First-principles data

At the r2SCAN+rVV10 level, As1 Bi2 La4 Se1 (space group P2/m) (remark: metallic, and in good metals electrons carry most of the heat) shows a B/G ratio of 1.75, a compressional wave velocity of 3.91 km/s, a transverse sound velocity of 2.23 km/s, a vm of 2.47 km/s, a Debye temperature of 231 K and a minimum lattice thermal conductivity κ_min of 0.46 W m-1 K-1. At the r2SCAN+rVV10 level, lanthanum bismuth sulfide (LaBiS3) (space group P2_1/m) shows a B/G ratio of 2.44, a compressional wave velocity of 4.21 km/s, a transverse sound velocity of 2.17 km/s, a vm of 2.43 km/s, a Debye temperature of 244 K and a minimum lattice thermal conductivity κ_min of 0.54 W m-1 K-1. According to r2SCAN, N1 Si1 V3 (space group Cmcm) (remark: metallic, and in good metals electrons carry most of the heat) has a B/G ratio of 1.98, a compressional wave velocity of 8.30 km/s, a transverse sound velocity of 4.56 km/s, a vm of 5.09 km/s, a Debye temperature of 676 K and a minimum lattice thermal conductivity κ_min of 1.9 W m-1 K-1. According to r2SCAN, bismuth copper oxide (BiCu3O4) (space group Pm-3n) (remark: metallic, and in good metals electrons carry most of the heat) has a B/G ratio of 3.47, a compressional wave velocity of 5.33 km/s, a transverse sound velocity of 2.43 km/s, a vm of 2.74 km/s, a Debye temperature of 361 K and a minimum lattice thermal conductivity κ_min of 1.1 W m-1 K-1.